RPBE on r2SCAN geometries gives Cr in solid solution in Ni3 Si1 (space group Pm3̄m) (rich limits set by the pure elements or spontaneous vacancies, ignoring other compounds) (remark: the same calculation in r2SCAN missed its lab check; this route is in doubt) an equilibrium activation energy for diffusion by the Ni vacancy mechanism, relative to its most stable site (Ni-rich limit) of 2.76 eV and a Si-rich equilibrium activation enthalpy of diffusion via V_Ni, with its most stable site as the zero of energy of 1.72 eV.
PBEsol on r2SCAN geometries predicts that Pt in solid solution in Ni2 Si1 (space group Pnma) (rich limits set by the pure elements or spontaneous vacancies, ignoring other compounds) (remark: the same calculation in r2SCAN missed its lab check) has an equilibrium activation energy for diffusion by the Ni vacancy mechanism, relative to its most stable site (Ni-rich limit) of 2.45 eV and a Si-rich equilibrium activation enthalpy of diffusion via V_Ni, with its most stable site as the zero of energy of 1.51 eV.
PBEsol on r2SCAN geometries gives Rh in solid solution in Ni1 Si2 (space group Fm3̄m) (rich limits set by the pure elements or spontaneous vacancies, ignoring other compounds) (remark: the same calculation in r2SCAN missed its lab check; this route is in doubt) an equilibrium activation energy for diffusion by the Ni vacancy mechanism, relative to its most stable site (Ni-rich limit) of 7.23 eV and a Si-rich equilibrium activation enthalpy of diffusion via V_Ni, with its most stable site as the zero of energy of 4.84 eV.